First-principles data

Compound & System & Theory & Remark & +2/+1 trap level above the valence band edge of 4H-SiC [eV] \\
\hline
interstitial C near the interface of SiO2 on 4H-SiC(1-100) & 5.7 Å into the amorphous SiO2 from interface 1, bonded to 1 O + 1 Si at charge +2, bonded to 1 O + 2 Si at charge -2 & TASK & one site in one model; a metastable level in HSE06; includes a wider rearrangement of the stack; its depth differs with its charge; the same calculation in HSE06 missed its lab check & 0.17 \\